Simulation summary

[r2SCAN+rVV10] BN [F-43m, no. 216], Al substitutional on B, 1 in every 27 substituted: substitution energy = 2.44 eV
[MACE-MPA-0 (machine-learned potential)] NbTaS2Se2 [P3m1, no. 156], Cl substitutional on S (next to 3 Ta), 1 in every 8 substituted (remark: doubtful: it includes the strain energy of another functional's geometry): substitution energy = -0.41 eV
[DFT (PBEsol)] SrCaTi2O6 [I-42m, no. 121], Na substitutional on Ca, 1 in every 4 substituted: substitution energy = 4.55 eV
[DFT (PBE)] Sr2TiSnO6 [I4/m], Ca substituting for Sr, 1 in 8: substitution energy = 0.22 eV
[DFT (PBEsol)] Si7Ge [P-43m, no. 215], Sb substitutional on Ge, 1 in every 4 substituted: substitution energy = 0.90 eV
[vdW-DF-cx] Ga2SeS [P-6m2, no. 187], Bi substitutional on S, 1 in every 8 substituted (remark: doubtful: it includes the strain energy of another functional's geometry): substitution energy = 2.65 eV
[SevenNet-l3i5+D3(BJ) (machine-learned potential)] HfTi3O8 [Cm, no. 8], Bi substitutional on Ti (site 1 of 3), 1 in every 9 substituted: substitution energy = 6.57 eV
[DFT-LDA] rocksalt AlAs [Fm-3m, no. 225], Hg substitutional on Al, 1 in every 16 substituted (remark: doubtful: it includes the strain energy of another functional's geometry): substitution energy = 1.21 eV
[MACE-MPA-0+D3(BJ) (machine-learned potential)] beta-GaSe [P63/mmc], Ge substituting for Ga, under -0.8% of biaxial strain in the (0001) plane, 1 in 16: substitution energy = 0.94 eV
[PBE+D3(BJ)] Ga4SeS3 [P1, no. 1], Zn substitutional on Ga (site 2 of 4), 1 in every 16 substituted: substitution energy = 0.83 eV
[MACE-MPA-0+D3(BJ) (machine-learned potential)] WSSe [P-3m1, no. 164], I substitutional on Se, 1 in every 8 substituted: substitution energy = 1.03 eV
[DFT (PBEsol)] CuAl3 [C2/m, no. 12], Ge substitutional on Al (next to 9 Al and 3 Cu), 1 in every 27 substituted (remark: doubtful): substitution energy = 0.43 eV
[DFT (PBE)] ZrHg3 [Pm-3m, no. 221], Sn substitutional on Zr, 1 in every 8 substituted (remark: doubtful: it includes the strain energy of another functional's geometry): substitution energy = 1.52 eV
[DFT (PBEsol)] Mg2YB6 [P2/m, no. 10], Lu substitutional on Y, 1 in every 4 substituted (remark: doubtful): substitution energy = -0.43 eV
[PBE+D3(BJ)] In2CS [R3m, no. 160], Si substitutional on In (4-fold site), 1 in every 26 substituted (remark: doubtful: it includes the strain energy of another functional's geometry): substitution energy = 0.17 eV
[vdW-DF2] SrGa2 [P6/mmm], K substituting for Sr, 1 in 8 (remark: doubtful: it includes the strain energy of another functional's geometry): substitution energy = 1.00 eV